| compound | space group | method | HSE06 gap's change for 1% of stretch in the plane [meV] |
|---|---|---|---|
| ScLiS2 | R-3m | HSE06, on r²SCAN's cells | 98 |